DFT results

r2SCAN+rVV10 with HSE06 band edges gives interstitial titanium in tellurantimony (Sb2Te3) (remark: a lower state may be missing; a further charge may be stable; this method missed its lab check) a lowest thermodynamically stable charge state of 0.00 e.